Relaxed structures from a DFT study of C on Si's site near the interface of Al2O3 on 4H-SiC(0001)

They can include metastable forms and reference structures, such as a clean host or a free molecule. Learned potentials proposed many of the starting structures, and made any amorphous part.

A periodic cell (Al50C76H4O81Si74, charge +1, net moment 1 μB), relaxed in HSE06:
285
Lattice="11.0974 0 0 -0.4268 11.0892 0 0.2194 0.2714 24.2736" pbc="T T T"
C 8.168 0.786 0.125
C 10.316 3.071 0.226
C 7.303 3.735 0.219
C 4.272 4.427 0.184
C 6.475 6.644 0.229
C 0.428 8.196 0.212
C 8.671 8.901 0.25
C 5.577 9.616 0.185
C 0.049 0.079 0.288
C 5.164 1.506 0.322
C 3.419 7.504 0.28
C 2.58 10.468 0.277
C 2.207 2.326 0.374
C 1.281 5.223 0.37
C 9.45 5.965 0.432
Si 6.475 0.253 0.806
Si 8.597 2.51 0.794
Si 5.597 3.258 0.849
Si 4.729 6.179 0.772
Si 6.885 8.389 0.792
Si 0.451 1.829 0.882
Si 7.72 5.437 0.908
Si 1.694 7.002 0.87
Si 3.912 9.197 0.905
Si 0.866 9.887 0.886
Si 8.992 10.669 0.853
Si 3.481 1.06 0.989
Si 2.627 4.043 1.006
Si 9.903 7.687 0.988
Si 10.698 4.728 1.057
C 6.463 0.284 2.727
C 8.594 2.511 2.726
C 4.729 6.211 2.714
C 6.899 8.425 2.714
C 3.467 1.045 2.834
C 0.487 1.791 2.778
C 5.595 3.256 2.755
C 7.722 5.46 2.795
C 1.743 6.954 2.778
C 9.872 7.692 2.844
C 3.885 9.191 2.781
C 0.91 9.912 2.777
C 9.017 10.655 2.752
C 2.612 4.011 2.854
C 10.713 4.729 2.888
Si 1.75 0.545 3.418
Si 9.864 1.291 3.386
Si 6.886 2.017 3.36
Si 3.907 2.775 3.438
Si 8.99 4.226 3.428
Si 6.01 4.98 3.393
Si 3.04 5.746 3.417
Si 8.151 7.192 3.408
Si 5.179 7.934 3.358
Si 2.181 8.677 3.409
Si 10.295 9.426 3.409
Si 7.311 10.148 3.369
Si 4.339 10.897 3.411
Si 0.904 3.498 3.461
Si 0.054 6.467 3.459
C 1.758 0.541 5.311
C 9.869 1.291 5.287
C 6.882 2.019 5.27
C 3.899 2.761 5.326
C 0.908 3.497 5.338
C 9.004 4.243 5.313
C 6.014 4.975 5.301
C 3.04 5.728 5.313
C 0.052 6.462 5.337
C 8.148 7.201 5.306
C 5.172 7.931 5.275
C 2.186 8.673 5.304
C 10.299 9.422 5.294
C 7.309 10.147 5.27
C 4.327 10.892 5.302
Si 6.466 0.293 5.89
Si 3.47 1.031 5.925
Si 0.478 1.771 5.932
Si 8.582 2.521 5.905
Si 5.61 3.244 5.928
Si 2.618 3.998 5.937
Si 10.717 4.734 5.94
Si 7.722 5.476 5.925
Si 4.747 6.211 5.926
Si 1.76 6.952 5.941
Si 9.86 7.7 5.923
Si 6.869 8.434 5.917
Si 3.896 9.163 5.916
Si 0.905 9.901 5.922
Si 9.017 10.648 5.894
C 6.472 0.289 7.778
C 3.474 1.023 7.821
C 0.485 1.767 7.821
C 8.582 2.533 7.786
C 5.614 3.23 7.839
C 2.621 3.988 7.827
C 10.72 4.735 7.826
C 7.727 5.484 7.814
C 4.749 6.202 7.822
C 1.758 6.941 7.828
C 9.855 7.702 7.805
C 6.857 8.443 7.821
C 3.889 9.164 7.82
C 0.905 9.889 7.809
C 9.02 10.644 7.772
Si 8.179 0.798 8.374
Si 5.2 1.478 8.429
Si 2.2 2.261 8.44
Si 10.29 3.002 8.427
Si 4.333 4.467 8.447
Si 9.435 5.982 8.441
Si 3.465 7.431 8.443
Si 0.466 8.164 8.445
Si 8.57 8.935 8.43
Si 5.587 9.692 8.442
Si 2.597 10.391 8.442
Si 10.724 11.12 8.421
Si 7.316 3.769 8.454
Si 1.334 5.213 8.456
Si 6.452 6.714 8.457
C 8.344 0.863 10.207
C 5.261 1.337 10.349
C 10.291 2.999 10.313
C 4.353 4.416 10.346
C 9.445 6 10.315
C 6.444 6.755 10.347
C 3.459 7.41 10.343
C 0.465 8.142 10.342
C 8.548 8.951 10.314
C 10.738 11.104 10.308
C 2.216 2.261 10.356
C 7.316 3.801 10.376
C 1.34 5.19 10.364
C 5.532 9.826 10.378
C 2.575 10.389 10.355
Si 0.473 1.75 10.893
Si 8.57 2.54 10.906
Si 5.656 3.182 10.949
Si 10.692 4.736 10.937
Si 4.77 6.184 10.947
Si 9.012 10.651 10.902
Si 3.439 1.01 10.977
Si 2.634 3.984 10.956
Si 7.77 5.572 11.038
Si 1.74 6.903 10.967
Si 9.833 7.721 10.962
Si 6.849 8.492 11.024
Si 3.812 9.126 10.955
Si 0.878 9.852 10.951
C 5.431 11.191 11.006
O 5.549 11.222 12.286
H 0.497 1.706 12.369
H 4.728 6.165 12.437
O 10.577 4.684 12.52
O 9.051 10.75 12.53
O 3.613 1.113 12.643
O 8.415 2.444 12.558
O 5.621 3.139 12.612
O 2.783 3.997 12.637
O 1.814 6.854 12.628
O 9.717 7.917 12.611
O 6.876 8.336 12.613
O 3.69 9.189 12.599
O 0.857 9.663 12.593
O 7.973 5.751 12.661
Al 4.125 10.741 13.474
Al 3.995 2.891 13.588
Al 8.087 7.462 13.558
Al 9.538 1.067 13.722
Al 9.396 4.148 13.688
Al 1.951 8.454 13.684
Al 10.143 9.451 13.693
Al 6.929 2.478 13.811
Al 2.544 5.411 13.943
O 10.312 2.632 14.135
O 10.459 11.143 14.392
O 7.884 1.032 14.526
O 5.15 1.956 14.636
O 7.774 3.833 14.602
O 8.673 8.939 14.613
O 2.683 10.133 14.581
O 3.931 4.389 14.739
O 2.848 7.077 14.727
O 2.028 1.69 14.849
O 0.442 8.774 14.782
Al 1.066 11.065 14.878
O 1.258 4.55 14.962
Al 0.697 2.803 15.059
O 9.785 5.265 15.063
O 5.133 10.441 15.051
O 7.626 6.847 15.238
Al 6.649 11.182 15.741
Al 7.976 5.186 15.751
Al 0.152 5.499 16.002
Al 3.819 9.614 16.055
Al 8.141 8.407 16.225
Al 4.734 1.412 16.256
Al 4.442 4.409 16.431
Al 2.829 7.173 16.489
O 10.96 2.4 16.633
O 0.972 6.905 16.638
Al 0.362 8.63 16.619
O 0.58 10.703 16.617
O 6.232 4.379 16.758
O 4.522 8.016 16.817
O 2.303 8.899 16.827
O 6.403 1.392 16.868
O 7.337 10.032 16.873
O 3.482 11.127 16.987
O 4.046 2.791 17.149
O 9.693 8.476 17.155
O 8.903 5.095 17.328
O 3.25 5.547 17.268
Al 0.238 0.97 17.591
O 0.357 4.708 17.646
Al 6.852 2.951 17.706
O 7.283 7.461 17.709
Al 10.046 3.58 17.761
Al 1.927 10.456 17.842
O 8.537 2.644 18.092
Al 5.621 7.79 18.206
O 1.864 1.104 18.375
Al 1.885 5.177 18.431
Al 8.64 6.508 18.372
O 9.656 11.226 18.54
Al 3.282 2.129 18.602
O 0.58 9.077 18.612
Al 7.117 10.323 18.671
O 5.54 9.491 18.882
Al 9.896 9.099 18.988
O 10.653 2.597 19.219
O 2.377 3.564 19.22
O 2.705 9.991 19.326
Al 9.148 1.459 19.401
O 6.161 3.469 19.362
O 9.818 7.263 19.432
O 7.371 0.824 19.532
O 4.605 1.189 19.477
O 5.353 6.469 19.516
O 8.18 9.316 19.606
O 1.693 6.443 19.689
Al 4.307 10.466 19.684
O 8.129 5.53 19.766
Al 1.777 8.432 19.839
Al 6.473 5.129 19.951
Al 1.01 2.845 20.132
Al 5.912 2.061 20.462
O 3.371 8.135 20.619
Al 9.426 6.304 20.932
O 10.199 9.71 20.949
O 1.517 1.372 21.053
Al 4.419 6.896 21.067
O 9.614 1.167 21.201
O 0.665 4.188 21.196
Al 1.501 5.817 21.436
Al 8.51 9.194 21.408
O 4.503 10.327 21.445
Al 11.15 0.267 21.499
O 1.361 9.105 21.522
O 4.415 2.556 21.608
O 3.418 5.473 21.61
O 11.021 6.85 21.741
O 8.273 7.409 21.715
O 7.202 2.343 21.79
O 6.442 5.15 21.784
O 5.721 7.878 21.861
O 9.24 4.704 22.02
O 7.261 10.365 21.968
Al 2.983 1.441 22.141
Al 3.02 9.329 22.055
Al 8.255 0.946 22.383
Al 7.653 3.962 22.525
Al -0.009 8.53 22.536
Al 5.748 9.597 22.493
Al 3.937 4.067 22.625
Al 6.88 6.788 22.574
Al 10.831 4.223 22.744
O 0.383 0.338 23.149
O 3.522 8.048 23.143
O 9.359 9.146 23.125
O 2.757 10.961 23.053
O 2.611 2.814 23.194
O 1.224 5.261 23.231
H 5.356 1.774 23.502
H 9.717 6.283 23.618

A periodic cell (Al50C76H4O81Si74), relaxed in HSE06:
285
Lattice="11.0974 0 0 -0.4268 11.0892 0 0.2194 0.2714 24.2736" pbc="T T T"
C 8.167 0.811 0.127
C 10.317 3.101 0.236
C 7.303 3.761 0.218
C 4.271 4.453 0.183
C 6.472 6.67 0.231
C 0.428 8.227 0.206
C 5.573 9.64 0.19
C 0.05 0.109 0.287
C 5.163 1.536 0.323
C 3.42 7.534 0.291
C 8.667 8.928 0.262
C 2.58 10.496 0.279
C 2.206 2.354 0.373
C 1.282 5.255 0.38
C 9.451 5.996 0.436
Si 6.473 0.281 0.809
Si 8.597 2.538 0.798
Si 4.728 6.208 0.778
Si 6.883 8.416 0.799
Si 0.451 1.858 0.89
Si 5.596 3.288 0.853
Si 7.721 5.465 0.91
Si 1.692 7.035 0.877
Si 3.909 9.228 0.915
Si 0.865 9.918 0.889
Si 8.994 10.698 0.858
Si 3.48 1.091 0.991
Si 2.626 4.073 1.008
Si 9.906 7.72 0.994
Si 10.697 4.76 1.067
C 6.46 0.321 2.727
C 8.592 2.546 2.728
C 4.726 6.248 2.715
C 6.897 8.461 2.717
C 3.463 1.083 2.834
C 0.485 1.827 2.785
C 5.593 3.294 2.756
C 7.723 5.494 2.795
C 1.74 6.994 2.783
C 9.874 7.732 2.849
C 3.88 9.23 2.786
C 0.906 9.95 2.782
C 9.018 10.693 2.756
C 2.61 4.048 2.855
C 10.709 4.766 2.896
Si 1.749 0.583 3.428
Si 9.861 1.329 3.397
Si 6.885 2.056 3.363
Si 3.905 2.813 3.444
Si 8.987 4.26 3.439
Si 6.008 5.021 3.395
Si 3.036 5.785 3.421
Si 8.152 7.229 3.409
Si 5.175 7.974 3.364
Si 2.177 8.718 3.42
Si 10.293 9.468 3.424
Si 7.311 10.187 3.372
Si 4.334 10.936 3.416
Si 0.902 3.536 3.469
Si 0.052 6.505 3.469
C 1.756 0.587 5.317
C 9.864 1.335 5.296
C 6.878 2.068 5.266
C 3.896 2.807 5.328
C 0.905 3.541 5.343
C 8.998 4.279 5.325
C 6.011 5.026 5.294
C 3.035 5.776 5.311
C 0.049 6.504 5.344
C 8.15 7.243 5.301
C 5.167 7.982 5.274
C 2.18 8.72 5.314
C 10.294 9.473 5.314
C 7.308 10.196 5.267
C 4.319 10.938 5.298
Si 6.457 0.343 5.886
Si 3.469 1.077 5.942
Si 0.474 1.814 5.943
Si 8.573 2.555 5.929
Si 5.608 3.298 5.929
Si 2.615 4.047 5.943
Si 7.719 5.521 5.928
Si 4.741 6.262 5.925
Si 9.859 7.744 5.931
Si 6.872 8.48 5.907
Si 3.889 9.216 5.929
Si 0.906 9.953 5.947
Si 9.006 10.701 5.92
Si 10.712 4.774 5.953
Si 1.755 6.998 5.953
C 6.451 0.348 7.747
C 3.474 1.081 7.832
C 0.48 1.815 7.821
C 8.568 2.562 7.817
C 5.614 3.3 7.821
C 2.616 4.049 7.821
C 10.711 4.776 7.835
C 7.724 5.538 7.813
C 4.741 6.263 7.812
C 1.751 6.993 7.836
C 9.858 7.751 7.809
C 6.866 8.493 7.792
C 3.885 9.225 7.829
C 0.907 9.949 7.835
C 9.001 10.708 7.808
Si 8.117 0.833 8.431
Si 5.203 1.556 8.442
Si 2.196 2.322 8.445
Si 10.28 3.037 8.439
Si 4.33 4.528 8.444
Si 9.431 6.03 8.448
Si 6.443 6.776 8.436
Si 8.572 8.981 8.426
Si 5.601 9.748 8.418
Si 10.717 11.176 8.447
Si 7.314 3.825 8.463
Si 1.326 5.264 8.47
Si 3.461 7.495 8.453
Si 0.466 8.224 8.461
Si 2.603 10.459 8.496
C 7.948 0.791 10.333
C 5.337 1.446 10.336
C 2.226 2.325 10.323
C 10.255 3 10.318
C 4.354 4.495 10.337
C 9.436 6.049 10.322
C 6.43 6.83 10.322
C 3.464 7.509 10.339
C 8.567 8.989 10.312
C 5.638 9.918 10.311
C 10.693 11.164 10.333
C 7.336 3.872 10.379
C 1.318 5.248 10.378
C 0.46 8.21 10.353
C 2.589 10.473 10.434
C 6.44 0.34 10.831
Si 0.501 1.803 10.891
Si 8.521 2.526 10.913
Si 5.675 3.252 10.924
Si 10.658 4.755 10.943
Si 4.75 6.263 10.934
Si 6.854 8.569 10.905
Si 3.921 9.259 10.941
Si 8.94 10.719 10.907
Si 3.542 1.127 11.015
Si 2.635 4.042 10.953
Si 7.741 5.647 11.017
Si 1.745 6.982 10.967
Si 9.836 7.763 10.959
Si 0.87 9.914 11.008
O 6.431 0.295 12.252
H 0.54 1.768 12.365
H 4.743 6.242 12.422
O 10.485 4.693 12.525
O 9.051 10.754 12.54
O 3.563 1.481 12.585
O 8.49 2.465 12.582
O 5.714 3.239 12.588
O 2.812 4.114 12.624
O 7.794 5.962 12.614
O 1.777 6.933 12.616
O 9.645 7.943 12.61
O 6.796 8.604 12.608
O 4.115 9.181 12.556
O 0.779 9.646 12.649
Al 5.592 9.903 13.148
Al 4.124 2.901 13.504
Al 8.051 7.504 13.552
Al 9.468 3.985 13.737
Al 10.128 9.407 13.714
Al 9.595 1 13.766
Al 6.951 2.412 13.773
Al 1.778 8.331 13.805
Al 2.58 5.314 13.993
O 10.413 2.536 14.173
O 10.503 11.058 14.428
O 7.965 1.001 14.584
O 5.285 2.016 14.634
O 7.82 3.797 14.578
O 8.571 8.988 14.608
O 2.551 9.823 14.57
O 3.971 4.342 14.747
O 2.795 6.957 14.757
O 0.267 8.516 14.822
Al 1.153 10.984 14.831
O 5.426 10.144 14.941
O 2.075 1.58 14.992
O 1.295 4.457 15.009
Al 0.77 2.709 15.14
O 9.833 5.165 15.085
O 7.683 6.827 15.231
Al 8.034 5.148 15.723
Al 3.848 9.513 15.818
Al 6.718 11.148 15.792
Al 0.188 5.433 16.021
Al 4.728 1.417 16.167
Al 8.153 8.387 16.243
Al 4.477 4.361 16.431
Al 2.869 7.106 16.513
O 0.619 10.565 16.588
O 10.977 2.313 16.684
O 1.013 6.808 16.732
O 4.572 7.935 16.732
Al 0.38 8.543 16.665
O 6.256 4.333 16.759
O 3.568 11.026 16.775
O 6.382 1.323 16.873
O 2.351 8.8 16.856
O 7.41 10.021 16.941
O 4.064 2.748 17.147
O 9.693 8.409 17.174
O 8.908 5.053 17.336
O 3.29 5.487 17.293
Al 0.301 0.836 17.542
Al 6.853 2.893 17.686
O 0.362 4.631 17.658
O 7.291 7.432 17.705
Al 2.058 10.408 17.717
Al 10.048 3.519 17.774
O 8.538 2.571 18.062
Al 5.621 7.758 18.16
O 1.94 1.032 18.28
Al 1.879 5.168 18.415
Al 8.649 6.474 18.366
Al 3.285 2.113 18.599
O 0.573 8.997 18.622
O 9.728 11.196 18.577
Al 7.118 10.284 18.706
O 5.546 9.443 18.881
Al 9.908 9.052 19
O 2.364 3.532 19.217
O 10.604 2.629 19.293
O 2.736 9.961 19.258
Al 9.172 1.425 19.4
O 6.171 3.438 19.355
O 9.814 7.226 19.443
O 4.612 1.159 19.465
O 5.353 6.447 19.496
O 7.38 0.791 19.55
O 8.201 9.299 19.635
O 1.712 6.421 19.692
Al 4.32 10.435 19.676
O 8.123 5.514 19.772
Al 1.796 8.43 19.814
Al 6.471 5.103 19.936
Al 0.99 2.862 20.148
Al 5.918 2.036 20.456
O 3.374 8.133 20.626
Al 9.423 6.291 20.939
O 1.52 1.368 21.027
Al 4.43 6.888 21.037
O 10.212 9.678 20.988
O 9.61 1.123 21.209
O 0.681 4.199 21.222
Al 1.512 5.828 21.437
Al 8.512 9.187 21.434
O 4.504 10.321 21.439
Al 11.158 0.254 21.497
O 1.377 9.127 21.504
O 4.413 2.552 21.6
O 3.429 5.478 21.61
O 11.028 6.857 21.743
O 8.279 7.399 21.736
O 7.202 2.337 21.792
O 6.438 5.141 21.779
O 5.72 7.869 21.852
O 9.244 4.705 22.027
O 7.252 10.354 21.98
Al 2.974 1.451 22.136
Al 3.024 9.337 22.057
Al 8.252 0.938 22.387
Al 7.654 3.959 22.523
Al -0.007 8.549 22.514
Al 5.737 9.587 22.502
Al 3.947 4.073 22.624
Al 6.874 6.781 22.576
Al 10.838 4.249 22.76
O 0.405 0.384 23.147
O 9.353 9.168 23.14
O 2.765 10.977 23.052
O 2.612 2.829 23.19
O 1.232 5.288 23.241
O 3.537 8.083 23.157
H 5.356 1.803 23.503
H 9.723 6.317 23.622

A periodic cell (Al50C76H4O81Si74, charge -1, net moment 1 μB), relaxed in HSE06:
285
Lattice="11.0974 0 0 -0.4268 11.0892 0 0.2194 0.2714 24.2736" pbc="T T T"
C 8.166 0.81 0.12
C 10.316 3.103 0.232
C 7.302 3.762 0.21
C 4.271 4.454 0.174
C 6.471 6.67 0.223
C 0.426 8.227 0.199
C 5.571 9.64 0.185
C 0.047 0.109 0.281
C 5.163 1.538 0.314
C 3.42 7.536 0.289
C 8.664 8.927 0.262
C 2.578 10.497 0.266
C 2.204 2.355 0.364
C 1.282 5.256 0.371
C 9.451 5.997 0.427
Si 6.472 0.283 0.8
Si 8.596 2.539 0.79
Si 5.596 3.291 0.845
Si 4.727 6.209 0.772
Si 6.881 8.416 0.794
Si 0.45 1.86 0.883
Si 7.721 5.467 0.9
Si 1.691 7.038 0.869
Si 3.907 9.231 0.909
Si 0.864 9.919 0.878
Si 8.992 10.7 0.852
Si 3.478 1.093 0.979
Si 2.626 4.075 0.999
Si 9.906 7.72 0.989
Si 10.698 4.763 1.06
C 6.461 0.328 2.715
C 8.594 2.554 2.717
C 5.593 3.303 2.745
C 4.727 6.255 2.706
C 6.898 8.466 2.709
C 9.021 10.699 2.747
C 3.464 1.091 2.821
C 0.486 1.835 2.775
C 2.61 4.056 2.845
C 7.724 5.501 2.784
C 1.741 7 2.774
C 9.877 7.737 2.842
C 3.88 9.237 2.777
C 0.908 9.956 2.77
C 10.712 4.774 2.888
Si 1.75 0.59 3.417
Si 9.863 1.337 3.388
Si 6.886 2.066 3.352
Si 3.906 2.822 3.434
Si 8.989 4.269 3.431
Si 6.01 5.03 3.387
Si 3.038 5.794 3.415
Si 8.155 7.235 3.402
Si 5.176 7.982 3.356
Si 2.178 8.725 3.413
Si 10.296 9.474 3.415
Si 7.313 10.195 3.362
Si 4.335 10.945 3.405
Si 0.904 3.544 3.462
Si 0.055 6.512 3.465
C 6.882 2.084 5.248
C 1.757 0.598 5.302
C 9.867 1.348 5.283
C 3.899 2.821 5.315
C 0.908 3.554 5.334
C 9.003 4.295 5.313
C 6.015 5.044 5.282
C 3.039 5.79 5.303
C 0.055 6.517 5.338
C 8.156 7.253 5.289
C 5.171 7.995 5.263
C 2.182 8.732 5.303
C 10.3 9.483 5.3
C 7.313 10.208 5.251
C 4.322 10.952 5.281
Si 6.461 0.359 5.867
Si 3.47 1.089 5.927
Si 0.477 1.826 5.935
Si 8.576 2.573 5.915
Si 5.613 3.317 5.916
Si 2.619 4.061 5.937
Si 10.716 4.788 5.948
Si 7.722 5.535 5.925
Si 4.745 6.278 5.922
Si 9.863 7.757 5.927
Si 6.879 8.493 5.894
Si 3.892 9.231 5.918
Si 0.91 9.966 5.941
Si 9.012 10.711 5.906
Si 1.761 7.012 5.952
C 6.459 0.371 7.72
C 3.472 1.098 7.805
C 0.485 1.83 7.81
C 8.576 2.587 7.795
C 5.621 3.328 7.799
C 2.621 4.069 7.812
C 10.716 4.795 7.828
C 7.727 5.557 7.808
C 4.746 6.286 7.807
C 1.76 7.012 7.834
C 9.863 7.768 7.803
C 6.877 8.51 7.77
C 3.888 9.245 7.81
C 0.914 9.966 7.827
C 9.014 10.72 7.785
Si 11.15 0.103 8.444
Si 8.139 0.856 8.398
Si 5.199 1.586 8.406
Si 2.204 2.34 8.435
Si 10.286 3.054 8.432
Si 4.337 4.549 8.441
Si 9.435 6.048 8.446
Si 6.448 6.801 8.434
Si 8.577 9.002 8.422
Si 5.61 9.762 8.388
Si 7.32 3.84 8.463
Si 1.33 5.282 8.471
Si 3.47 7.522 8.458
Si 0.471 8.241 8.459
Si 2.611 10.48 8.488
C 7.949 0.811 10.294
C 5.352 1.464 10.293
C 2.241 2.345 10.306
C 10.262 3.013 10.303
C 4.364 4.517 10.33
C 9.437 6.069 10.317
C 6.433 6.871 10.316
C 3.48 7.552 10.349
C 0.464 8.228 10.346
C 8.57 9.014 10.308
C 5.658 9.972 10.277
C 10.698 11.181 10.33
C 7.344 3.887 10.382
C 1.321 5.268 10.377
C 2.598 10.498 10.422
C 6.458 0.387 10.506
Si 0.515 1.823 10.883
Si 8.53 2.529 10.921
Si 5.682 3.26 10.934
Si 10.651 4.767 10.947
Si 4.76 6.29 10.932
Si 6.851 8.621 10.923
Si 8.938 10.742 10.92
Si 3.56 1.149 11.009
Si 2.644 4.061 10.951
Si 7.737 5.674 11.013
Si 1.756 7.006 10.965
Si 9.836 7.784 10.955
Si 3.959 9.323 10.954
Si 0.883 9.929 11.009
H 0.571 1.794 12.352
H 4.757 6.269 12.419
O 10.436 4.688 12.521
O 3.555 1.508 12.576
O 8.546 2.438 12.583
O 5.703 3.238 12.584
O 2.806 4.133 12.616
O 7.762 6.009 12.601
O 1.79 6.945 12.612
O 9.646 7.954 12.604
O 6.801 8.68 12.616
O 4.182 9.32 12.558
O 0.808 9.636 12.644
O 9.075 10.76 12.553
O 6.54 0.555 13.004
Al 5.625 10.05 13.269
Al 4.152 2.915 13.515
Al 8.031 7.53 13.549
Al 6.918 2.152 13.729
Al 9.436 3.896 13.718
Al 10.136 9.396 13.716
Al 9.631 0.972 13.831
Al 1.776 8.323 13.818
Al 2.575 5.315 13.995
O 10.481 2.513 14.144
O 10.555 11.026 14.429
O 7.793 3.725 14.546
O 8.581 8.979 14.621
O 2.559 9.796 14.607
O 5.218 2.087 14.728
O 3.96 4.375 14.74
O 2.778 6.955 14.766
O 0.262 8.484 14.82
O 8.184 1.041 14.863
Al 1.183 10.973 14.859
O 2.094 1.562 15.048
O 1.3 4.447 15.017
O 9.82 5.1 15.073
O 5.422 10.068 15.101
Al 0.79 2.698 15.153
O 7.689 6.807 15.227
Al 8.019 5.093 15.667
Al 6.746 11.132 15.841
Al 3.848 9.483 15.88
Al 0.164 5.403 16.011
Al 4.692 1.382 16.201
Al 8.146 8.365 16.247
Al 4.464 4.318 16.419
Al 2.852 7.07 16.525
O 0.604 10.533 16.605
O 10.968 2.292 16.686
O 0.99 6.777 16.733
Al 0.372 8.514 16.657
O 6.233 4.313 16.769
O 4.542 7.882 16.774
O 3.522 10.999 16.833
O 6.342 1.278 16.923
O 2.331 8.763 16.892
O 7.427 9.983 16.986
O 4.032 2.728 17.175
O 9.691 8.383 17.175
O 8.881 5.013 17.317
O 3.266 5.449 17.293
Al 0.277 0.811 17.536
Al 6.836 2.867 17.661
O 0.334 4.607 17.658
O 7.285 7.401 17.713
Al 10.019 3.492 17.758
Al 2.019 10.374 17.753
O 8.514 2.539 18.069
Al 5.618 7.724 18.168
O 1.901 1.006 18.309
Al 8.638 6.428 18.348
Al 1.856 5.14 18.403
Al 3.254 2.087 18.609
O 0.559 8.981 18.64
O 9.713 11.178 18.589
Al 7.107 10.255 18.725
O 5.535 9.412 18.895
Al 9.891 9.017 18.986
O 2.339 3.513 19.225
O 10.572 2.623 19.3
O 2.716 9.943 19.292
Al 9.154 1.409 19.398
O 6.167 3.408 19.353
O 9.8 7.193 19.429
O 4.586 1.138 19.483
O 5.35 6.415 19.5
O 7.36 0.761 19.582
O 1.698 6.398 19.686
O 8.198 9.274 19.651
Al 4.309 10.419 19.668
O 8.118 5.481 19.77
Al 1.786 8.398 19.817
Al 6.465 5.069 19.924
Al 0.964 2.846 20.142
Al 5.921 2.005 20.442
O 3.364 8.099 20.628
Al 9.413 6.27 20.927
O 1.506 1.36 21.03
Al 4.431 6.862 21.028
O 10.21 9.657 21.004
O 9.601 1.104 21.209
O 0.671 4.184 21.224
Al 1.506 5.81 21.426
Al 8.509 9.169 21.44
O 4.503 10.297 21.433
Al 11.15 0.239 21.492
O 1.374 9.099 21.509
O 4.413 2.541 21.601
O 3.423 5.462 21.607
O 11.017 6.84 21.735
O 8.279 7.379 21.735
O 7.197 2.322 21.794
O 6.431 5.122 21.775
O 5.717 7.849 21.845
O 9.236 4.691 22.026
Al 3.022 9.324 22.042
O 7.248 10.333 21.989
Al 2.969 1.447 22.124
Al 8.243 0.922 22.381
Al 7.648 3.944 22.515
Al -0.016 8.535 22.505
Al 5.729 9.565 22.499
Al 3.95 4.061 22.615
Al 6.871 6.762 22.567
Al 10.832 4.247 22.756
O 2.762 10.974 23.039
O 0.398 0.381 23.142
O 9.345 9.153 23.144
O 2.608 2.826 23.182
O 1.227 5.287 23.235
O 3.548 8.091 23.157
H 5.355 1.806 23.494
H 9.724 6.32 23.613
